1. cubic CdSe (110)/CuInS2 (110) heterostructure: r²SCAN+rVV10 with HSE06 band edges valence-band offset (CdSe minus CuInS2) -0.495 eV, conduction-band offset (CdSe minus CuInS2) -0.293 eV
2. P63/mmc BaAgSb(10-10) on I41/amd HfSiO4(110): r²SCAN+rVV10 with HSE06 band edges valence-band offset (BaAgSb minus HfSiO4) 6.12 eV, conduction-band offset (BaAgSb minus HfSiO4) -0.819 eV
3. CdO (100)/trigonal SiO2 (01-11) heterostructure: r²SCAN+rVV10 with HSE06 band edges valence-band offset (CdO minus SiO2) 1.92 eV, conduction-band offset (CdO minus SiO2) -5.07 eV
4. SiC (110) (F-43m)/ScPdSb (110) heterostructure: r²SCAN+rVV10 with HSE06 band edges valence-band offset (SiC minus ScPdSb) -1.83 eV, conduction-band offset (SiC minus ScPdSb) -0.00450 eV
5. F-43m GaAs(110) on R-3m RbNdO2(10-14): r²SCAN+rVV10 with HSE06 band edges (remark: 4f levels left out) valence-band offset (GaAs minus RbNdO2) 1.82 eV, conduction-band offset (GaAs minus RbNdO2) -1.66 eV
6. BaCu2O2 (100)/Si2N2O (100) heterostructure: r²SCAN+rVV10 with HSE06 band edges valence-band offset (BaCu2O2 minus Si2N2O) 2.80 eV, conduction-band offset (BaCu2O2 minus Si2N2O) -1.27 eV
7. Ca3SnO (100)/Ca4Sb2O (001) heterostructure: r²SCAN+rVV10 with HSE06 band edges valence-band offset (Ca3SnO minus Ca4Sb2O) 2.26 eV, conduction-band offset (Ca3SnO minus Ca4Sb2O) 1.13 eV
8. NaScO2 (0001)/hexagonal MoTe2 (0001) heterostructure: r²SCAN+rVV10 with HSE06 band edges valence-band offset (NaScO2 minus MoTe2) 0.258 eV, conduction-band offset (NaScO2 minus MoTe2) 4.84 eV
9. R-3m SnSb2Te4(0001) on Fm-3m GeTe(111): r²SCAN+rVV10 with HSE06 band edges valence-band offset (SnSb2Te4 minus GeTe) -0.336 eV, conduction-band offset (SnSb2Te4 minus GeTe) -0.399 eV
10. F-43m ZnSe(110) on Pnma YScO3(001): r²SCAN+rVV10 with HSE06 band edges valence-band offset (ZnSe minus YScO3) 1.44 eV, conduction-band offset (ZnSe minus YScO3) -2.52 eV
11. CrBr3 (0001)/SrH2 (001) heterostructure: r²SCAN+rVV10 with HSE06 band edges valence-band offset (CrBr3 minus SrH2) -1.87 eV, conduction-band offset (CrBr3 minus SrH2) -3.08 eV
12. MgGeP2 (001)/MoSe2 (0001) heterostructure: r²SCAN+rVV10 with HSE06 band edges valence-band offset (MgGeP2 minus MoSe2) 0.00404 eV, conduction-band offset (MgGeP2 minus MoSe2) 0.688 eV
13. TlCl (100)/ZnO (11-20) heterostructure: r²SCAN+rVV10 with HSE06 band edges valence-band offset (TlCl minus ZnO) 1.20 eV, conduction-band offset (TlCl minus ZnO) 0.948 eV
14. R-3m RbTbS2(0001) on F-43m InP(111)A, fit 3: r²SCAN+rVV10 with HSE06 band edges (remark: 4f levels left out) valence-band offset (RbTbS2 minus InP) 0.878 eV, conduction-band offset (RbTbS2 minus InP) 2.62 eV
15. CaO (100)/CaO2 (001) heterostructure: r²SCAN+rVV10 with HSE06 band edges valence-band offset (CaO minus CaO2) 0.591 eV, conduction-band offset (CaO minus CaO2) 0.793 eV
16. R-3m MgAl2Se4(0001) on F-43m ZnTe(110): r²SCAN+rVV10 with HSE06 band edges valence-band offset (MgAl2Se4 minus ZnTe) -0.114 eV, conduction-band offset (MgAl2Se4 minus ZnTe) -0.190 eV
17. Cm ScAl3N4(010) [wurtzite (11-20)] on Cmcm Ta3N5(110): r²SCAN+rVV10 with HSE06 band edges valence-band offset (ScAl3N4 minus Ta3N5) -0.369 eV, conduction-band offset (ScAl3N4 minus Ta3N5) 2.44 eV
18. BaO (100)/KI (110) heterostructure, coincidence cell 2: r²SCAN+rVV10 with HSE06 band edges valence-band offset (BaO minus KI) 1.27 eV, conduction-band offset (BaO minus KI) -0.210 eV
19. Cc Ga2Se3(010) on Ia-3 Ho2O3(110): r²SCAN+rVV10 with HSE06 band edges (remark: 4f levels left out) valence-band offset (Ga2Se3 minus Ho2O3) 2.65 eV, conduction-band offset (Ga2Se3 minus Ho2O3) -0.828 eV
20. SiS2 (010)/rhombohedral Al2O3 (0001) heterostructure: r²SCAN+rVV10 with HSE06 band edges valence-band offset (SiS2 minus Al2O3) -0.211 eV, conduction-band offset (SiS2 minus Al2O3) -4.53 eV
21. Na2S (111)/Ge (111) heterostructure: r²SCAN+rVV10 with HSE06 band edges valence-band offset (Na2S minus Ge) -2.76 eV, conduction-band offset (Na2S minus Ge) 0.159 eV
22. CaZn2P2 (0001)/CsPbF3 (100) heterostructure: r²SCAN+rVV10 with HSE06 band edges valence-band offset (CaZn2P2 minus CsPbF3) 1.80 eV, conduction-band offset (CaZn2P2 minus CsPbF3) 0.535 eV
23. LiF (100)/IrF3 (10-14) heterostructure: r²SCAN+rVV10 with HSE06 band edges valence-band offset (LiF minus IrF3) -3.81 eV, conduction-band offset (LiF minus IrF3) 4.81 eV
24. KBr (100)/Ca4Sb2O (001) heterostructure: r²SCAN+rVV10 with HSE06 band edges valence-band offset (KBr minus Ca4Sb2O) -3.63 eV, conduction-band offset (KBr minus Ca4Sb2O) 0.520 eV